DFT results

WC run on ε-Ag3Sn, +1% (001) biaxial strain finished: density of states within about 0.2 eV of the Fermi level = 0.256 states/eV per atom
SCAN run on O2Sb2Se (#139) finished: theoretical smallest direct gap = 1.167 eV
r²SCANh run on GeMg2O8SnZn2 (#12) finished: theoretical band gap = 3.8 eV
sX-LDA run on Cl6MoNa (#148) finished: largest spin moment on one atom = 1.018 μB
r2SCAN run on Ta2TiRh9 (P-3m1) finished: volume = 14 Å³/atom
r2SCAN run on sodium metathioantimonite (#160) finished: hole mass (harmonic mean over directions) = 0.784 m_e
BEEF-vdW run on CuW2 (#164) (remark: without LO-TO splitting) finished: top optical phonon = 192 cm-1
HSE06 run on STe3Zn4 (#121) finished: elastic constant C33 = 75.30 GPa, elastic constant C44 = 35.27 GPa, Poisson's ratio (Hill average) = 0.286, longitudinal speed of sound in a polycrystal = 4.076 km/s, transverse speed of sound in a polycrystal = 2.229 km/s, elastic Debye temperature = 248.3 K
PBEsol run on NaZn2GaO4 (I-42m) (remark: without LO-TO splitting) finished: top optical phonon = 631 cm-1
rVV10 run on SnPt3S8 (P-3m1) finished: shear modulus (Hill average) = 29.88 GPa, Young's modulus (Hill average) = 74.58 GPa, elastic constant C11 = 170.5 GPa, elastic constant C12 = 51.67 GPa, elastic constant C13 = 26.24 GPa
PBEsol run on Al2Tl2TeSe3 (P3m1) finished: elastic constant C33 = 75.84 GPa, elastic constant C44 = 26.56 GPa, Poisson's ratio (Hill average) = 0.297, longitudinal speed of sound in a polycrystal = 3.361 km/s, transverse speed of sound in a polycrystal = 1.806 km/s, elastic Debye temperature = 207.1 K
PBEsol run on N4TiW3 (#156) finished: density = 11.72 g/cm³, mean distance to the nearest neighbour = 1.950 Å, lattice constant a = 2.967 Å, lattice constant c = 12.18 Å, mean distance from the Ti site to its 4 nearest neighbours = 1.913 Å
HSE12 run on BaAuAs (P-6m2) finished: theoretical band gap = 0.0 eV
PET-MAD-S 1.6+D3(BJ) (machine-learned potential) run on Sc2SeS2 (Pm) finished: energy of formation = -2.2 eV/atom
HSE06 run on MgV2O5 (Cmcm) finished: net moment = 0.2 μB/atom
vdW-DF3-opt1 run on AuBa2Cu (#194) finished: volume = 36 Å³/atom
LDA run on In2MgSrZn2 (#164), at the lattice parameters of SrMgAg2Zn2 finished: density of states within about 0.2 eV of the Fermi level = 0.377 states/eV per atom
PET-OMAD-S (machine-learned potential) run on MgPtSi (P4/nmm) finished: lowest optical phonon at the zone centre (negative if imaginary) = 48.05 cm⁻¹
HSE06 run on CdMg6Se8Zn (#123) finished: volume = 21 Å³/atom
DD-PBE0 run on wurtzite MgSe (P63mc), +1.5% uniaxial strain along [11-20], other dimensions held finished: theoretical smallest direct gap = 3.967 eV; vs experimental value: unstrained MgSe (zinc blende, F-43m): band gap = 4.05 eV (300 K)
TM run on NbCoMo4 (Cmmm) finished: net moment = 0.3 μB/atom
WC run on ZrWC (P-62m) (remark: doubtful: it includes the strain energy of another functional's geometry) finished: energy of formation = 0.0 eV/atom
LDA run on TaV2Ru3Co3Pt3 (P-1) (remark: doubtful: it includes the strain energy of another functional's geometry) finished: energy of mixing from VRuCoPt and TaRuCoPt in the Pmmm structure = 12.94 meV/atom
LDA run on SnPtS2Te2 (P3m1), +2% biaxial strain in the (0001) plane, other dimensions held finished: density of states within about 0.2 eV of the Fermi level = 0.304 states/eV per atom